- zircon-type ZrSiO4, H–Al complex (H_i–Al_Si), charge +1, spin 1/2, about C1 symmetry, nucleus: H with 1 O at 0.98 Å and 1 Zr at 2.53 Å, part of the defect, 2.53 Å from the atom with the most spin: HSE06 ¹H principal hyperfine coupling constant (smallest in magnitude) -1.77 MHz, median-magnitude eigenvalue of A(¹H) -4.87 MHz, ¹H principal hyperfine coupling constant (largest in magnitude) 8.02 MHz
- monoclinic zirconium dioxide, H–Cl complex (H_i–Cl_O), charge +1, spin 1/2, on the O site with 3 Zr at a mean 2.09 Å, about C1 symmetry, nucleus: H with 1 O at 0.97 Å and 1 Zr at 2.39 Å, part of the defect, 2.7 Å from the atom with the most spin: HSE06 (remark: this charge is never the stable one) ¹H principal hyperfine coupling constant (smallest in magnitude) -2.09 MHz, median-magnitude eigenvalue of A(¹H) 2.75 MHz, ¹H principal hyperfine coupling constant (largest in magnitude) 9.23 MHz
- h-BN [P63/mmc], N on B's site next to interstitial H, at the measured lattice, charge -2, spin 1/2, about C1 symmetry, nucleus: H with 1 N at 1.05 Å, part of the defect, 2.74 Å from the atom with the most spin: HSE06 ¹H principal hyperfine coupling constant (smallest in magnitude) -9.00 MHz, median-magnitude eigenvalue of A(¹H) -10.3 MHz, ¹H principal hyperfine coupling constant (largest in magnitude) 13.4 MHz